Computed values

HSE06 predicts that Rb2Co(H2P2O7)2·2H2O in P-1 has a sizes of the largest moments within atomic spheres (Co) of 2.66 μB. HSE06 gives CsU2P3O12 in P2_1/c a sizes of the largest moments within atomic spheres (U) of 1.68 μB.